- Hf<sub>4</sub>MnFe<sub>3</sub>(110) slab [P4/mmm, tetragonal], film 6.6 angstroms in thickness: DFT-PBEsol work function Φ 4.4 eV
- Sc<sub>3</sub>RhNi<sub>2</sub>(110) slab [P4/mmm, tetragonal], film 4.4 angstroms in thickness: DFT-PBEsol work function Φ 3.4 eV
- CaScTiPt<sub>2</sub>(100) slab [I-4m2, tetragonal], film 13.1 angstroms in thickness: DFT-r2SCAN work function Φ 3.4 eV
- Pt<sub>5</sub>Cu<sub>7</sub>(010) slab [C2/m, monoclinic], film 12.1 angstroms in thickness: BEEF-vdW work function Φ 5.0 eV
- Pt<sub>4</sub>Ag<sub>5</sub>(100) slab [I4/mmm, tetragonal], film 8.5 angstroms in thickness: TM work function Φ 4.6 eV
- AuSn<sub>2</sub>Bi(11-20) slab [R-3m, rhombohedral], film 8.5 angstroms in thickness: DFT-PBEsol work function Φ 4.2 eV
- Ti<sub>3</sub>Nb<sub>2</sub>Ru<sub>5</sub>(101) slab [P4/mmm, tetragonal], film 12.0 angstroms in thickness: DFT-PBEsol work function Φ 3.8 eV
- Mg<sub>7</sub>InSn<sub>2</sub>(100) slab [I4/mmm, tetragonal], film 7.2 angstroms in thickness: DFT-r2SCAN work function Φ 3.9 eV
- La<sub>4</sub>GeSb(100) slab [P2<sub>1</sub>/m, monoclinic], film 12.2 angstroms in thickness: DFT-HSE06 work function Φ 2.3 eV
- NbRh8 [I4/mmm], (001) surface, 3.8 Å film: HSE12s work function Φ 4.9 eV
- AgCuIn<sub>2</sub>Bi<sub>2</sub>(110) slab [F222, orthorhombic], film 9.7 angstroms in thickness: DFT-HSE06 work function Φ 4.1 eV
- MnNi<sub>3</sub>(100) slab [I4/mmm, tetragonal], film 8.8 angstroms in thickness: DFT-PBEsol work function Φ 4.8 eV
- Ba<sub>3</sub>RhC<sub>3</sub>N<sub>3</sub>(0001) slab [P6<sub>3</sub>/m, hexagonal], film 11.5 angstroms in thickness: optPBE-vdW work function Φ 2.4 eV
- Ag3Al5 [Cm], (010) surface, 4.4 Å film: DFT-r2SCAN work function Φ 4.4 eV
- YCoGe<sub>2</sub>(100) slab [Cmcm, orthorhombic], film 4.1 angstroms in thickness: DFT (LDA) work function Φ 3.6 eV
- Ta<sub>2</sub>Mo<sub>2</sub>C<sub>3</sub>(010) slab [C2/m, monoclinic], film 7.7 angstroms in thickness: AM05 work function Φ 3.5 eV